amorphous GeAsTeSe (atomic ratio Ge:As:Te:Se = 14:17:12:57) by r2SCAN+rVV10 (remark: a learned potential made the glass) => density 4.528 g/cm³, Young's modulus 15.7 GPa, mean coordination 2.46, mean bond length 2.444 Å, formation energy -0.0875 eV/atom
amorphous Ta14.2Hf13.6Zr3.1O69 by r2SCAN+rVV10 (remark: a learned potential made the glass) => density 8.328 g/cm³, Young's modulus 126 GPa, mean coordination of the cations 6.19, mean bond length 2.051 Å, formation energy -3.38 eV/atom
amorphous TaNbPdB (atomic ratio Ta:Nb:Pd:B = 62:23:7:8) by r²SCAN (remark: a learned potential made the glass) => density 13.58 g/cm³, mean coordination 12.4, mean bond length 2.930 Å, formation energy 0.0389 eV/atom
amorphous Ta50Hf22Ti18Y10 oxide by r2SCAN+rVV10 (remark: a learned potential made the glass) => density 7.296 g/cm³, Young's modulus 106 GPa, mean coordination of the cations 5.99, mean bond length 2.036 Å, formation energy -3.29 eV/atom
amorphous Hf–Y–O–N (20.5 at.% Hf, 17.5 at.% Y, 51.5 at.% O and 10.5 at.% N) by r2SCAN+rVV10 (remark: a learned potential made the glass) => density 7.526 g/cm³, Young's modulus 124 GPa, mean coordination of the cations 6.11, mean bond length 2.203 Å, formation energy -3.41 eV/atom
amorphous Si42Ge17Se41 by r2SCAN+rVV10 (remark: a learned potential made the glass) => density 3.698 g/cm³, Young's modulus 44.5 GPa, mean coordination 3.17, mean bond length 2.366 Å, formation energy -0.132 eV/atom
a-Co75B6P19 by r²SCAN (remark: a learned potential made the glass) => density 7.955 g/cm³, mean coordination 11.6, mean bond length 2.442 Å, formation energy -0.110 eV/atom
amorphous Al31.3La6.3Ti2O60.4 by r2SCAN+rVV10 (remark: a learned potential made the glass) => density 3.943 g/cm³, Young's modulus 129 GPa, mean coordination of the cations 5.09, mean bond length 1.982 Å, formation energy -3.33 eV/atom
amorphous Si–Mg–O–N (24.2 at.% Si, 14.8 at.% Mg, 56.7 at.% O and 4.3 at.% N) by a learned potential => density 2.565 g/cm³, number density 76.99 atoms/nm³, mean coordination of the cations 4.291
amorphous Ta19.1La13.3O67.6 by r2SCAN+rVV10 (remark: a learned potential made the glass) => density 7.337 g/cm³, Young's modulus 87.7 GPa, mean coordination of the cations 6.47, mean bond length 2.224 Å, formation energy -3.38 eV/atom
amorphous Zn33.5Mg12.1Sn2.9O51.5 by r2SCAN+rVV10 (remark: a learned potential made the glass) => density 5.043 g/cm³, Young's modulus 106 GPa, mean coordination of the cations 4.30, mean bond length 1.992 Å, formation energy -1.87 eV/atom
amorphous Sn26.9Ga4.9Zn3.5O64.7 by r2SCAN+rVV10 (remark: a learned potential made the glass) => density 6.355 g/cm³, Young's modulus 126 GPa, mean coordination of the cations 5.57, mean bond length 2.040 Å, formation energy -1.76 eV/atom
amorphous Al–Si–Hf–O–N (16.1 at.% Al, 13.4 at.% Si, 8.8 at.% Hf, 47.4 at.% O and 14.2 at.% N) by r2SCAN+rVV10 (remark: a learned potential made the glass) => density 4.574 g/cm³, Young's modulus 136 GPa, mean coordination of the cations 4.61, mean bond length 1.864 Å, formation energy -2.73 eV/atom
amorphous Ti20.8Zr9.7Mg4.2O65.3 by r2SCAN+rVV10 (remark: a learned potential made the glass) => density 4.377 g/cm³, Young's modulus 131 GPa, mean coordination of the cations 5.98, mean bond length 2.018 Å, formation energy -3.38 eV/atom
amorphous GeSi5Se4 by r2SCAN+rVV10 (remark: a learned potential made the glass) => density 3.464 g/cm³, Young's modulus 44.5 GPa, mean coordination 3.19, mean bond length 2.349 Å, formation energy -0.118 eV/atom
amorphous Ge50Se50 by r2SCAN+rVV10 (remark: a learned potential made the glass) => density 4.778 g/cm³, Young's modulus 30.4 GPa, mean coordination 3.01, mean bond length 2.483 Å, formation energy -0.117 eV/atom
amorphous Si19.2Ge9.1P4.2O67.4 by r2SCAN+rVV10 (remark: a learned potential made the glass) => density 2.675 g/cm³, Young's modulus 54.2 GPa, mean coordination of the cations 4.04, mean bond length 1.649 Å, formation energy -2.53 eV/atom
amorphous SbPTeSe (atomic ratio Sb:P:Te:Se = 44:5:24:27) by r2SCAN+rVV10 (remark: a learned potential made the glass) => density 5.500 g/cm³, Young's modulus 21.5 GPa, mean coordination 2.71, mean bond length 2.754 Å, formation energy -0.0528 eV/atom
amorphous Hf58La21Ti21 oxide by r2SCAN+rVV10 (remark: a learned potential made the glass) => density 7.622 g/cm³, Young's modulus 113 GPa, mean coordination of the cations 6.40, mean bond length 2.181 Å, formation energy -3.68 eV/atom
amorphous SbTe by r2SCAN+rVV10 (remark: a learned potential made the glass) => density 5.914 g/cm³, Young's modulus 20.7 GPa, formation energy 0.0294 eV/atom
amorphous Hf–La–O–N (26.7 at.% Hf, 12 at.% La, 41.1 at.% O and 20.2 at.% N) by r2SCAN+rVV10 (remark: a learned potential made the glass) => density 8.487 g/cm³, Young's modulus 112 GPa, mean coordination of the cations 6.00, mean bond length 2.252 Å, formation energy -3.03 eV/atom
amorphous Si–B–O–N (24.3 at.% Si, 16.9 at.% B, 28.2 at.% O and 30.6 at.% N) by r2SCAN+rVV10 (remark: a learned potential made the glass) => density 2.398 g/cm³, Young's modulus 119 GPa, mean coordination of the cations 3.54, mean bond length 1.602 Å, formation energy -1.77 eV/atom
amorphous GeAs5Se4 by r2SCAN+rVV10 (remark: a learned potential made the glass) => density 4.504 g/cm³, Young's modulus 19.0 GPa, mean coordination 2.71, mean bond length 2.445 Å, formation energy -0.0237 eV/atom
amorphous Hf–Al–Zr–La–O–N (20.8 at.% Hf, 8.4 at.% Al, 4.7 at.% Zr, 2.5 at.% La, 55.9 at.% O and 7.6 at.% N) by r2SCAN+rVV10 (remark: a learned potential made the glass) => density 7.658 g/cm³, Young's modulus 152 GPa, mean coordination of the cations 5.95, mean bond length 2.099 Å, formation energy -3.36 eV/atom